Simulation summary

r2SCAN meta-GGA gives the (100) surface of ZrTaCo4 (F-43m, no. 216) a work function φ of 4.37 eV.
r2SCAN meta-GGA predicts that the (10-17) surface of Zr2VRe3 (R-3m) has a work function φ of 3.71 eV.
r2SCAN meta-GGA predicts that the (10-12) surface of BaPd (P63/mmc, no. 194) has a work function φ of 2.35 eV.
r2SCAN meta-GGA gives the (001) surface of MgHf4Nb6Sn4C8 (P2/m, no. 10) a work function φ of 4.15 eV.
r2SCAN meta-GGA predicts that the (001) surface of LaCuAl3 (P4/nmm, no. 129) has a work function φ of 2.69 eV.
r2SCAN meta-GGA gives the (21-1) surface of MnFe3Ga (P21/m, no. 11) a work function φ of 4.51 eV.
r2SCAN meta-GGA gives the (0001) surface of CdScO2 (R-3m, no. 166) a work function φ of 4.74 eV.
r2SCAN meta-GGA gives the (210) surface of Y3InN (Pm-3m) a work function φ of 3.23 eV.